DFT results

| Compound | Case | Theory | Remark | Al 2p BE (vs. E$_{F}$, calibrated to one measured line) [eV] |
|---|---|---|---|---|
| amorphous Al$_{2}$O$_{3}$ capacitor with TaN(001) electrodes and 4.8 excess O atoms per nm² | Al atom (bonded to 5 O at 1.90 to 1.97 Å and 1 F at 1.91 Å; bonded to the added F; 4.0 Å into the amorphous Al2O3 from the electrode's outer plane) at F on O's site (2.1 Å into the amorphous Al2O3 from the electrode's outer plane) in a stack | LAK ΔSCF on r²SCAN geometries | atoms' shifts narrowly missed their lab check; one small model of the interface; the stack has a lower, rebuilt form; the oxide's binding energies are probably too high | 76.28 |
| m-phase HfO$_{2}$(001) contacted on both sides by Ti$_{3}$AlC(001) | Al atom (bonded to 1 F at 1.90 Å and 8 Ti at 2.65 to 3.16 Å; bonded to the added F; 4.1 Å into the electrode from the electrode's outer plane) at interstitial F (4.1 Å into the electrode from the electrode's outer plane) in a stack | r²SCAN ΔSCF | atoms' shifts narrowly missed their lab check; one small model of the interface; the stack's own moments are left out | 72.81 |